Task: estimate the r2SCAN molecular dynamics result for the recoil ejection of Ga from the surface of pristine In₀.₅Ga₀.₅As(110) (kick 25° from the outward normal at a random open azimuth to the Ga atom, which has 3 Ga-As bonds to the surface and lies 0.84 Å below the highest atom, 1.46 nm² cell at 0 K, one trajectory after a recoil of 7.027 eV).
Answer: out-of-plane kinetic energy of the gallium atom at 13.35 fs 5.24 eV, out-of-plane kinetic energy of the gallium atom at 26.7 fs 4.15 eV, out-of-plane kinetic energy of the gallium atom at 44.28 fs 3.36 eV, out-of-plane kinetic energy of the gallium atom at 60.37 fs 3.02 eV, out-of-plane kinetic energy of the gallium atom at 77.48 fs 2.57 eV and out-of-plane kinetic energy of the gallium atom at 99.28 fs 2.04 eV